DFT results

At the GGA-PBE level, a 2D sheet of Zr2Se3Te shows a directionally averaged hole effective mass (harmonic mean) of 0.263 m_0.
According to GGA-PBE, Zn5S3Te2 in R3m (remark: doubtful: the gap is so narrow that the bands may be inverted) has a directionally averaged hole effective mass (harmonic mean) of 0.208 m_0.
At the r²SCAN level, Ca2HfZrO6 in P4/mmm (remark: doubtful) shows a directionally averaged hole effective mass (harmonic mean) of 1.316 m_0.
According to LDA, SnGeSe2 in Pmc21 (+1% uniaxial strain along [100]) has a directionally averaged hole effective mass (harmonic mean) of 0.333 m_0.
According to LDA, Sr2BiTaO6 in Pmm2 (remark: doubtful) has a directionally averaged hole effective mass (harmonic mean) of 1.147 m_0.
According to GGA-PBEsol, InAlSb2 in P3m1 (uniaxial strain ε = +2% along [11-20]) has a directionally averaged hole effective mass (harmonic mean) of 0.070 m_0, an energy difference ΔE with respect to the unstrained lattice of 2.532 meV atom⁻¹ and a longitudinal stress in uniaxial tension (+) or compression (−) of 1.270 GPa.
At the LDA level, SnGe3SSe3 in Pm (pressure: 1 GPa) shows a directionally averaged hole effective mass (harmonic mean) of 0.292 m_0.
According to LDA, KInP2S7 in C2 (-0.75% equibiaxial strain in (001)) has a directionally averaged hole effective mass (harmonic mean) of 1.035 m_0.
At the mBJ level, GeZr2O6 in C2 (remark: doubtful) shows a directionally averaged hole effective mass (harmonic mean) of 6.088 m_0.
At the GGA-PBE level, Ge3Si11 in Imm2 shows a directionally averaged hole effective mass (harmonic mean) of 0.191 m_0.
According to PBE+D3(BJ), HfPtS4 in P2/m has a directionally averaged hole effective mass (harmonic mean) of 0.573 m_0.
According to GGA-PBE, BiIn3O6 in R3 (+2.4% biaxial (11-20) strain at constant perpendicular cell length) (remark: doubtful) has a directionally averaged hole effective mass (harmonic mean) of 2.619 m_0.
At the LDA level, Bi2Sb2S3Te3 in Cm (+2% biaxial (010) strain at constant perpendicular cell length) shows a directionally averaged hole effective mass (harmonic mean) of 0.265 m_0.
At the rSCAN level, CdZnGa4O8 in F-43m (remark: doubtful) shows a directionally averaged hole effective mass (harmonic mean) of 1.976 m_0.
At the GGA-PBEsol level, Ge6SeTe5 in Cm (+2% equibiaxial strain in (001)) (remark: doubtful: the gap is so narrow that the bands may be inverted) shows a directionally averaged hole effective mass (harmonic mean) of 0.163 m_0.
At the GGA-PBEsol level, Ga2AlN3 in P6_3mc (shear strain of +2.25% between the [0001] and [11-20] directions) shows a directionally averaged hole effective mass (harmonic mean) of 0.557 m_0, an energy difference ΔE with respect to the unstrained lattice of 1.675 meV atom⁻¹ and a shear stress τ of 2.154 GPa.
According to GGA-PBEsol, BaCaTi2O6 in Amm2 (+2% equibiaxial strain in (001)) has a directionally averaged hole effective mass (harmonic mean) of 1.323 m_0.
At the GGA-PBEsol level, Ge3Si3N8 in C2 (+1.6% equibiaxial strain in (001)) (remark: doubtful) shows a directionally averaged hole effective mass (harmonic mean) of 1.422 m_0.
At the AM05 level, GaAl4P5 in I-4 shows a directionally averaged hole effective mass (harmonic mean) of 0.307 m_0.
According to GLLB-SC, zinc blende CdTe in F-43m has a directionally averaged hole effective mass (harmonic mean) of 0.193 m_0. In the lab, it shows a hole mass of 0.66 m_e (zincblende, 77 K).
According to PBE+D3, KLaSn2O6 in I-42m (-2.25% biaxial strain in the (001) plane) has a directionally averaged hole effective mass (harmonic mean) of 1.434 m_0.
At the PBE+D3(BJ) level, Mo4SSe7 in P3m1 shows a directionally averaged hole effective mass (harmonic mean) of 1.074 m_0.
At the LAK level, TiGeO4 in Pnc2 (remark: doubtful) shows a directionally averaged hole effective mass (harmonic mean) of 2.128 m_0.
At the LDA level, Al2B3N3P2 in Cm shows a directionally averaged hole effective mass (harmonic mean) of 0.449 m_0.